Computed values

Compound	Space group	System	Theory	Remark	Result
NaNiO2	Pmmn	(100) surface, 7.0 Å film	PBEsol	-	density of states within about 0.2 eV of the Fermi level 0.660 states/eV per atom; spin polarisation near the Fermi level -55.22 %; largest spin moment on one atom 1.385 μB
NiCuSn₆(101̄0)	R3̄, no. 148	thickness t = 8.9 Å	LDA	doubtful: the cells may differ in a second way, such as a distortion that only some of them made, so their differences needn't come from the stated change	density of states within about 0.2 eV of the Fermi level 0.467 states/eV per atom
MgAg2Cu	-	(100) film, about 10 Å thick ({110} on the underlying tetragonal axes)	vdW-DF	-	density of states within about 0.2 eV of the Fermi level 0.337 states/eV per atom
TaCo₈(101)	I4/mmm, no. 139	thickness t = 9.6 Å	PBEsol	-	density of states within about 0.2 eV of the Fermi level 1.235 states/eV per atom; spin polarisation near the Fermi level -58.48 %; largest spin moment on one atom 1.695 μB